Compound; Symmetry; Method; Result; measured
UBC; Pnma; DFT (r2SCAN); "mass density 11.81 g cm⁻³; formation energy ΔEcp relative to the most competing phases 21 meV atom⁻¹; cohesive energy Ec 6.92 eV atom⁻¹; D(EF) 0.67 per eV per atom"; -
cubic KPtCrF6; F-43m; DFT (r2SCAN); magnetic moment per atom 0.56 μB per atom; -
monoclinic K2CoI4; P2_1/m; r2SCAN+rVV10; "mass density 3.88 g cm⁻³; formation energy ΔEcp relative to the most competing phases -11 meV atom⁻¹; cohesive energy Ec 2.89 eV atom⁻¹"; -
GdAlSi; I41md; DFT (PBE); bulk elastic modulus 83 GPa; -
LiNi4O8; Cm; DFT (r2SCAN); E_form -1.07 eV atom⁻¹; -
trigonal Co3V2O7(OH)2; P-3m1; r2SCAN+U; E_form -1.73 eV atom⁻¹; -
tetragonal Be9Al2As8; P-4; DFT (r2SCAN); "mass density 3.91 g cm⁻³; cohesive energy Ec 3.62 eV atom⁻¹"; -
Tl2O; P42/nmc; r2SCAN+rVV10; E_form -0.58 eV atom⁻¹; Tl2O (R-3m): formation enthalpy -41.9 kcal/mol (298 K)